We ran WC on orthorhombic CuInAl (Ima2) (remark: doubtful: it includes the strain energy of another functional's geometry) and found that its ΔE_mix vs. I4/mcm Al₂Cu and I4/mcm In₂Cu is 63.56 meV/atom.